Calculated properties

tetragonal (P42/nmc) HfO2 with Y on 12.5% of the cation sites and compensating vacancies on 3.12% of the O sites (stress-free, one quasi-random Hf28Y4O62 cell) was studied in DFT (PBEsol) (remark: the same calculation in r2SCAN+rVV10 missed its lab check; the tetragonal cell is distorted, and is tetragonal only on average; the cell is held, and may deform if free), where its ⟨ε^S⟩, static relative permittivity equals 30.1, its minimum principal value of the static relative permittivity tensor at fixed strain equals 27.9, its intermediate principal low-frequency dielectric constant at constant strain, ionic plus electronic equals 30.4 and its maximum principal value of the clamped static dielectric tensor (constant strain) equals 31.9.
polar orthorhombic (Pca21) ZrO2 with Be on 3.12% of the cation sites and compensating vacancies on 1.56% of the O sites ((111) film at 0% biaxial strain, one quasi-random Zr31BeO63 cell) was studied in DFT-LDA (remark: not checked against measurements), where its ⟨ε^S⟩, static relative permittivity equals 28.1, its out-of-plane static dielectric constant at fixed strain equals 34.4, its one third of the trace of the optical dielectric tensor equals 5.40, its ε_a at fixed strain (static, long axis) equals 22.4, its static dielectric tensor component ε_22 at constant strain equals 27.6 and its polar-axis (c) static dielectric constant, strain-clamped equals 34.2.
(In, Nb) co-doped monoclinic HfO2 (P21/c) with 3.12% In and 3.12% Nb on the cation sites (cell and ions relaxed to zero stress, single Hf30InNbO64 SQS cell) was studied in DFT-LDA, where its ⟨ε^S⟩, static relative permittivity equals 17.9, its minimum principal value of the static relative permittivity tensor at fixed strain equals 14.5, its intermediate principal low-frequency dielectric constant at constant strain, ionic plus electronic equals 18.6 and its maximum principal value of the clamped static dielectric tensor (constant strain) equals 20.5.
Within DFT (PBEsol), a rutile-type TiO2–SiO2 superlattice with (100) interfaces (1 cation layers alternating with 3, unstressed P2/m phase, parent rutile axes, single-domain state at 0 K, strain held fixed) (remark: the same calculation in r2SCAN+rVV10 missed its lab check; undoped rutile TiO2 comes out much too soft) is found to have a mean zero-frequency dielectric permittivity ε(0) of 64.9, a static k value (out of plane) of 16.4, a static dielectric tensor component ε_aa of 16.4, a static dielectric tensor component ε_bb of 17.9 and a zero-frequency relative permittivity for E ∥ c of 160.
Mn-doped tetragonal (P42/nmc) ZrO2 with Mn on 3.12% of cation sites and compensating vacancies on 1.56% of O sites (cell and ions relaxed to zero stress, single Zr31MnO63 SQS cell) was studied in r2SCAN meta-GGA (remark: the same calculation in r2SCAN+rVV10 missed its lab check), where its ⟨ε^S⟩, static relative permittivity equals 55.2, its minimum principal value of the static relative permittivity tensor at fixed strain equals 19.1, its intermediate principal low-frequency dielectric constant at constant strain, ionic plus electronic equals 73.0 and its maximum principal value of the clamped static dielectric tensor (constant strain) equals 73.5.
t-phase HfO2 (space group P42/nmc) with 3.12 cation% Gd and 3.12 cation% Ta (cell and ions relaxed to zero stress, single Hf30GdTaO64 SQS cell) was studied in r2SCAN meta-GGA (remark: the same calculation in r2SCAN+rVV10 missed its lab check; the tetragonal cell is distorted, and is tetragonal only on average; the cell is held, and may deform if free; linear only in small fields), where its ⟨ε^S⟩, static relative permittivity equals 57.7, its minimum principal value of the static relative permittivity tensor at fixed strain equals 18.5, its intermediate principal low-frequency dielectric constant at constant strain, ionic plus electronic equals 58.5 and its maximum principal value of the clamped static dielectric tensor (constant strain) equals 96.1.
polar orthorhombic Hf0.5Zr0.5O2 (space group 29) with cation-site Nd at 12.5% and compensating O vacancies on 3.12% of the O sublattice (cell and ions relaxed to zero stress, single Hf14Zr14Nd4O62 SQS cell) was studied in DFT-LDA, where its ⟨ε^S⟩, static relative permittivity equals 24.8, its ε_a at fixed strain (static, long axis) equals 21.4, its static dielectric tensor component ε_22 at constant strain equals 25.4 and its polar-axis (c) static dielectric constant, strain-clamped equals 27.7.
perovskite SrTiO3 with 1 Sc for Ti and 1 interstitial H in 4 formula units (lowest arrangement found, stress-free, space group P1, pseudocubic axes a ≤ b ≤ c, single domain at 0 K and fixed strain) was studied in DFT (PBEsol) (remark: the same calculation in r2SCAN+rVV10 missed its lab check; a very soft mode makes the permittivity uncertain along one axis; functionals disagree over twofold along one direction; the cell is polar, so this may be a frozen ferroelectric's response; omits the quantum motion that keeps real SrTiO3 non-polar), where its mean zero-frequency dielectric permittivity ε(0) equals 150, its static dielectric tensor component ε_aa equals 68.1, its static dielectric tensor component ε_bb equals 346 and its zero-frequency relative permittivity for E ∥ c equals 35.7.